CaNi3(CO3)4 (space group R32) by r2SCAN+U -> theoretical smallest direct band-gap energy Eg,dir 3.98 eV
Li5SbO5 (space group C2/m) by DFT-r2SCAN -> theoretical smallest direct band-gap energy Eg,dir 4.20 eV, theoretical E_gap with SO coupling 3.91 eV
Hg3CdS4 (space group Pmn2_1) by r2SCAN+rVV10 -> theoretical smallest direct band-gap energy Eg,dir 0.27 eV, theoretical E_gap with SO coupling 0.23 eV
Ba4Zr3S10 (space group I4/mmm) by r2SCAN+rVV10 -> theoretical smallest direct band-gap energy Eg,dir 1.09 eV
ZnV3O8 (space group Cm) by r2SCAN+U -> theoretical smallest direct band-gap energy Eg,dir 0.81 eV
Ca3La3(BO3)5 (space group P6_3mc) by DFT-r2SCAN -> theoretical smallest direct band-gap energy Eg,dir 5.01 eV
NaBa3SbO6 (space group R-3c) by DFT-r2SCAN -> theoretical smallest direct band-gap energy Eg,dir 3.85 eV, theoretical E_gap with SO coupling 3.71 eV